First-principles data

PET-MAD-S 1.6 (machine-learned potential) run on Ag6Al [I4/mmm] finished: elastic constant C44 = 45.96 GPa, Poisson's ratio (Hill average) = 0.339, longitudinal speed of sound in a polycrystal = 3.643 km/s, transverse speed of sound in a polycrystal = 1.798 km/s, elastic Debye temperature = 233.6 K
SevenNet-l3i5 (machine-learned potential) run on KRhSe2 [R3m] finished: elastic constant C44 = 19.94 GPa, Poisson's ratio (Hill average) = 0.310
PET-OMat-S (machine-learned potential) run on BaRuIrGe2 [I-4m2] finished: elastic constant C44 = 46.68 GPa, Poisson's ratio (Hill average) = 0.188, longitudinal speed of sound in a polycrystal = 3.742 km/s, transverse speed of sound in a polycrystal = 2.319 km/s, elastic Debye temperature = 273.0 K
PET-MAD-S 1.6 (machine-learned potential) run on Mg4RhCu [I422] finished: elastic constant C44 = 29.66 GPa, Poisson's ratio (Hill average) = 0.309, longitudinal speed of sound in a polycrystal = 4.967 km/s, transverse speed of sound in a polycrystal = 2.610 km/s, elastic Debye temperature = 331.9 K
MACE-MPA-0 (machine-learned potential) run on Cu3NiAl4 [P4/mmm] finished: elastic constant C44 = 81.09 GPa, highest zone-centre vibration of the computed cell = 323.4 cm⁻¹, Poisson's ratio (Hill average) = 0.380
PET-OMAD-S (machine-learned potential) run on BaRh3Ge2 [P6/mmm] finished: elastic constant C44 = 74.80 GPa, Poisson's ratio (Hill average) = 0.286, longitudinal speed of sound in a polycrystal = 4.909 km/s, transverse speed of sound in a polycrystal = 2.686 km/s, elastic Debye temperature = 341.0 K
PET-OMat-S (machine-learned potential) run on BaCa2Mg [P4mm] finished: elastic constant C44 = 13.75 GPa, Poisson's ratio (Hill average) = 0.290, longitudinal speed of sound in a polycrystal = 3.251 km/s, transverse speed of sound in a polycrystal = 1.769 km/s, elastic Debye temperature = 169.3 K
PET-OMat-S (machine-learned potential) run on PdAu2Zn2 [R-3m] finished: elastic constant C44 = 36.60 GPa, Poisson's ratio (Hill average) = 0.393, longitudinal speed of sound in a polycrystal = 3.492 km/s, transverse speed of sound in a polycrystal = 1.466 km/s, elastic Debye temperature = 196.0 K
SevenNet-l3i5 (machine-learned potential) run on VHfTaC3 [I4mm] finished: elastic constant C44 = 124.6 GPa, Poisson's ratio (Hill average) = 0.256, longitudinal speed of sound in a polycrystal = 6.796 km/s, transverse speed of sound in a polycrystal = 3.893 km/s, elastic Debye temperature = 577.5 K
PET-OMat-S (machine-learned potential) run on TaCuZn2 [P4mm] finished: elastic constant C44 = 90.29 GPa, Poisson's ratio (Hill average) = 0.296, longitudinal speed of sound in a polycrystal = 4.300 km/s, transverse speed of sound in a polycrystal = 2.316 km/s, elastic Debye temperature = 314.2 K
PET-OMat-S (machine-learned potential) run on Mg3Ir2PtIn3 [P-62m] finished: elastic constant C44 = 37.42 GPa, Poisson's ratio (Hill average) = 0.340, longitudinal speed of sound in a polycrystal = 3.783 km/s, transverse speed of sound in a polycrystal = 1.865 km/s, elastic Debye temperature = 236.5 K
PET-OMat-S (machine-learned potential) run on YTlGeBr6 [P312] finished: elastic constant C44 = 4.95 GPa, Poisson's ratio (Hill average) = 0.330, longitudinal speed of sound in a polycrystal = 2.201 km/s, transverse speed of sound in a polycrystal = 1.109 km/s, elastic Debye temperature = 110.3 K
SevenNet-l3i5 (machine-learned potential) run on YNi4GaAl2 [R-3m] finished: elastic constant C44 = 39.45 GPa, Poisson's ratio (Hill average) = 0.367, longitudinal speed of sound in a polycrystal = 5.253 km/s, transverse speed of sound in a polycrystal = 2.409 km/s, elastic Debye temperature = 331.5 K
MACE-MPA-0 (machine-learned potential) run on CdS [P42/mnm] finished: elastic constant C44 = 12.96 GPa, Poisson's ratio (Hill average) = 0.370 [measured: CdS (hexagonal, P63mc): Poisson's ratio 0.38 (polycrystal, 293 K)]
PET-OMat-S (machine-learned potential) run on Ca2Mg3Pd [R-3m] finished: elastic constant C44 = 21.04 GPa, Poisson's ratio (Hill average) = 0.289
MACE-MPA-0 (machine-learned potential) run on Y3PtIn3Sn2 [P-62m] finished: elastic constant C44 = 37.31 GPa, Poisson's ratio (Hill average) = 0.327, longitudinal speed of sound in a polycrystal = 3.657 km/s, transverse speed of sound in a polycrystal = 1.856 km/s, elastic Debye temperature = 212.5 K
PET-OMat-S (machine-learned potential) run on HfNi6Ge6 [P6/mmm] finished: elastic constant C44 = 54.95 GPa, Poisson's ratio (Hill average) = 0.324, longitudinal speed of sound in a polycrystal = 4.940 km/s, transverse speed of sound in a polycrystal = 2.522 km/s, elastic Debye temperature = 352.7 K
PET-OMAD-S (machine-learned potential) run on Sc2MoGa5 [I4mm] finished: elastic constant C44 = 40.20 GPa, Poisson's ratio (Hill average) = 0.321, longitudinal speed of sound in a polycrystal = 4.907 km/s, transverse speed of sound in a polycrystal = 2.522 km/s, elastic Debye temperature = 332.1 K
PET-MAD-S 1.6+D3(BJ) (machine-learned potential) run on ordered Mg0.4Cd0.6S0.6Se0.4 [R3m] finished: elastic constant C44 = 15.22 GPa, Poisson's ratio (Hill average) = 0.360, longitudinal speed of sound in a polycrystal = 4.325 km/s, transverse speed of sound in a polycrystal = 2.020 km/s, elastic Debye temperature = 230.9 K
PET-OMAD-S (machine-learned potential) run on SrAu2ZnSn [I-4m2] finished: elastic constant C44 = 24.59 GPa, Poisson's ratio (Hill average) = 0.391, longitudinal speed of sound in a polycrystal = 3.046 km/s, transverse speed of sound in a polycrystal = 1.289 km/s, elastic Debye temperature = 153.6 K
EAM (force field) run on W5Ta4 [I4/mmm] finished: elastic constant C44 = 122.6 GPa, highest zone-centre vibration of the computed cell = 189.3 cm⁻¹, Poisson's ratio (Hill average) = 0.312, longitudinal speed of sound in a polycrystal = 4.665 km/s, transverse speed of sound in a polycrystal = 2.440 km/s, elastic Debye temperature = 318.1 K
MACE-MPA-0 (machine-learned potential) run on Ti3Ru2 [P4/mmm] finished: elastic constant C44 = 74.55 GPa, Poisson's ratio (Hill average) = 0.305, longitudinal speed of sound in a polycrystal = 6.373 km/s, transverse speed of sound in a polycrystal = 3.376 km/s, elastic Debye temperature = 455.1 K
MACE-MPA-0 (machine-learned potential) run on Mg3La3Au2In [P-62m] finished: elastic constant C44 = 33.18 GPa, Poisson's ratio (Hill average) = 0.326, longitudinal speed of sound in a polycrystal = 3.466 km/s, transverse speed of sound in a polycrystal = 1.761 km/s, elastic Debye temperature = 197.5 K
MACE-MPA-0 (machine-learned potential) run on Ag2CuSnTe4 [I-42m] finished: elastic constant C44 = 15.87 GPa, Poisson's ratio (Hill average) = 0.376, longitudinal speed of sound in a polycrystal = 2.969 km/s, transverse speed of sound in a polycrystal = 1.324 km/s, elastic Debye temperature = 140.2 K
PET-OMat-S (machine-learned potential) run on LaNiCuGa [R3m] finished: elastic constant C44 = 18.09 GPa, Poisson's ratio (Hill average) = 0.347, longitudinal speed of sound in a polycrystal = 3.918 km/s, transverse speed of sound in a polycrystal = 1.898 km/s, elastic Debye temperature = 237.5 K
MACE-MPA-0 (machine-learned potential) run on HfZrCS [R3m] finished: elastic constant C44 = 95.76 GPa, Poisson's ratio (Hill average) = 0.249, longitudinal speed of sound in a polycrystal = 6.079 km/s, transverse speed of sound in a polycrystal = 3.512 km/s, elastic Debye temperature = 467.0 K
PET-MAD-S 1.6 (machine-learned potential) run on HfWN2 [P-6] finished: elastic constant C44 = 182.1 GPa, Poisson's ratio (Hill average) = 0.264
PET-OMat-S (machine-learned potential) run on Ag2HgBr4 [I-4] finished: elastic constant C44 = 6.45 GPa, highest zone-centre vibration of the computed cell = 143.9 cm⁻¹, Poisson's ratio (Hill average) = 0.283, longitudinal speed of sound in a polycrystal = 1.780 km/s, transverse speed of sound in a polycrystal = 0.979 km/s, elastic Debye temperature = 99.91 K
MACE-MPA-0 (machine-learned potential) run on MgHf2Ir3 [P4/mmm] (remark: doubtful: it relaxed to a cell whose proportions differ from the given one's by over 8%) finished: elastic constant C44 = 71.77 GPa, Poisson's ratio (Hill average) = 0.401
MACE-MPA-0 (machine-learned potential) run on Sc5Bi4Te [I4/m] finished: elastic constant C44 = 27.62 GPa, Poisson's ratio (Hill average) = 0.245, longitudinal speed of sound in a polycrystal = 3.857 km/s, transverse speed of sound in a polycrystal = 2.243 km/s, elastic Debye temperature = 246.9 K
MACE-MPA-0 (machine-learned potential) run on YCoSb2 [P4/nmm] finished: elastic constant C44 = 38.54 GPa, Poisson's ratio (Hill average) = 0.275, longitudinal speed of sound in a polycrystal = 4.260 km/s, transverse speed of sound in a polycrystal = 2.374 km/s, elastic Debye temperature = 279.6 K
SevenNet-l3i5 (machine-learned potential) run on Fe15GaGe4 [P4/mmm] finished: elastic constant C44 = 63.55 GPa, Poisson's ratio (Hill average) = 0.378